DFT results

hydroxylated wurtzite ZnO(0001) surface with a bridging OH density of 5.6 nm⁻², reaction O-ZnEt* + O3 → O-Zn(OOOEt)* (oxidant's insertion; following O-H* + ZnEt2 → O-ZnEt* + C2H6; the grafted Zn is bonded to one O and one OH of the surface), 1.08 nm² cell / r2SCAN+rVV10 (remark: the polar slab has an unscreened field) / length of the new Zn-O bond in the product: 1.86 Å / length of the new C-O bond in the product: 1.43 Å